At the HSE06 on r2SCAN geometries level, an In atom (neighbours O at 2.09, 2.10, 2.14, 2.15 and 2.20 Å; nearest metal In at 3.23 Å; 2.67 Å from the defect) at interstitial H (charge 0; as H on metal; nearest metals Zn at 1.9 Å, In at 2.7 Å, Ga at 2.9 Å, Ga at 3.2 Å and In at 3.2 Å) in InGaZnO4 in the amorphous state (remark: a learned potential made the glass; the structure isn't a minimum in HSE06; this form is never the stable one in HSE06) shows a s-like net spin within the atom's PAW radius of -0.003 electrons, a spin-up minus spin-down p occupancy of the atom's PAW sphere of -0.002 electrons and a d-orbital spin population in the atom's PAW sphere of 0.003 electrons.
According to ωB97X-D3(BJ), gaseous Ti(SiH3)Cl3⁻ (doublet, anion of: trichloro(silyl)titanium) has a Ti-Si internuclear distance of 2.574 angstrom, a minimum center–ligand bond length r(Ti–Cl) of 2.265 angstrom, a center-to-ligand d_max(Ti–Cl) of 2.287 angstrom, a Cl-Ti-Cl bond angle (min.) of 108 degrees, a largest angle subtended at Ti by two Cl atoms of 119 degrees and a smallest ∠(Cl–Ti–Si) of 100 degrees.
At the ωB97X-D3(BJ) level, an intermediate of the gas-phase ligand exchange TiCl4 + Al(N(CH3)2)3 → Ti(N(CH3)2)Cl3 + Al(N(CH3)2)2Cl (singlet spin state, old bonds retained alongside the new) shows a Ti-Cl bond length (bond that breaks during the reaction) of 2.55 angstrom, a Mayer bond order (MBO) of the Ti–Cl bond cleaved during the reaction of 0.57, an Al-N bond length (bond that breaks during the reaction) of 1.99 angstrom, a Mayer bond order (MBO) of the Al–N bond cleaved during the reaction of 0.53, a Ti–N distance (bond formed in the reaction) of 2.01 angstrom and a Ti-N Mayer bond order (bond formed by the reaction) of 0.79.
At the DFT-r2SCAN level, interstitial H in a stack of monoclinic HfO2(010) between Pt(111) electrodes (3.8 Å inside the electrode from interface 1, 9.4×10¹³ per cm²) (remark: one site in one model; only metastable here; only its sign was checked against measurements) shows a shift in electron barrier height (positive if the EWF increases) of 0.02 eV.
According to DFT-r2SCAN, an O atom (bonded to 2 Ga and 1 Zn; 2.87 Å from the defect) at an O vacancy holding one H (charge +1; as H on metal; the missing O was bonded to 3 Ga; nearest metals Ga at 1.9 Å, Ga at 2.3 Å, Ga at 2.3 Å, Zn at 2.5 Å and Ga at 3.4 Å) in amorphous indium gallium zinc oxide with an atomic ratio of In:Ga:Zn = 1:2:1 (remark: such values missed their lab check; a learned potential made the glass) has a ¹⁷O quadrupolar coupling constant C_Q of 4.56 MHz and an EFG tensor asymmetry of 0.49.
At the HISS level, H_i point defect near the interface of a-Al2O3 on a-InGaZnO4 (distance to interface 2 = 5.2 Å, in a-Al2O3, CN(O) = 1 at q = +1, CN(Al) = 1 at q = -1) (remark: one site in one model; shallow levels aren't counted) shows a stable charge state across the a-InGaZnO4 band gap of 1 e.
At the DFT-PBEsol level, Σ5 (310)[001] symmetric tilt grain boundary of Cu3Au-type Al3Sc with substitutional Ti on Sc sites (solute coverage of 0.95 nm⁻²) (remark: not checked against measurements) shows a segregation energy at the most favorable site relative to the corresponding bulk Al3Sc site, negative if segregating of -0.24 eV.
At the r2SCAN on r2SCAN+rVV10 geometries level, a Ta atom (bonded to 5 F and H) of intact adsorbed TaF5 on (2×1)-reconstructed Si(100) surface with each dimer atom capped by one H (adsorbate coverage of 0.85 per nm²) shows a Bader charge on Ta in the ground state of 3.07 e.
At the scalar-relativistic CCSD(T) level, the isolated neutral As–Ta diatomic system (pair energy minus the sum of the isolated-atom energies, lowest state found) (remark: not checked against measurements; lacks spin-orbit coupling, which matters here) shows an energy relative to the separated atoms at R = 1.6 Å of 10.47 eV, an energy relative to the separated atoms at R = 1.8 Å of 1.078 eV, an energy relative to the separated atoms at R = 2 Å of -2.629 eV and an energy relative to the separated atoms at R = 2.2 Å of -3.552 eV.
At the RPBE level, a single adsorbed manganese atom on the uncovered (100) facet of c-TaN in its distorted geometry (non-reacted adsorption configuration) (remark: the same calculation in r2SCAN+rVV10 missed its lab check; rests on an intact structure that is metastable against reacting with the surface; a soft, vacancy-free slab, unlike the real crystal) shows a −E_ads, relative to the free atom (positive for stable adsorption) of 1.60 eV.
At the optB88-vdW//rev-vdW-DF2 level, WAl5 (10-10) (P6322) (outer planes as cut: Al3W/Al3W/Al4/AlW at depths of 0.0/1.4/2.8/4.2 Å) (remark: not checked against measurements) shows a surface energy σ (at mid-range chemical potentials) of 1.95 J/m².
At the rev-vdW-DF2 level, CH3C(O)2CHC(C)O adsorbed on Ru(10-11) (remark: this method missed its lab check) shows an E_f [CH4(g)/H2O(g)/H2(g) reference] of 4.32 eV.